With HSE06, we obtain for monoclinic Cd5 Hg1 S3 Se1 Te2 (space group Cm) (remark: doubtful: it includes the strain energy of another functional's geometry) a Cd₅HgS₃Te₃–Cd₅HgS₃Se₃ mixing energy (Cm endmembers as reference) of -3.875 meV per atom.